Simulation summary

compound  space group  case  method  κL [W/(m K)]  isotopically pure κph [W/(m K)]  lattice contribution to the thermal conductivity with 100 nm grains [W/(m K)]  lattice thermal diffusivity αL [mm²/s]  constant-volume volumetric heat capacity ρc_v [MJ/(m³ K)]  heat-capacity-weighted relative anharmonic linewidth (% of phonon frequency)
Pr2SiO4Te  Pbcm  at 300 K  r²SCAN  2.8  2.8  2.2  1.4  1.94  1.5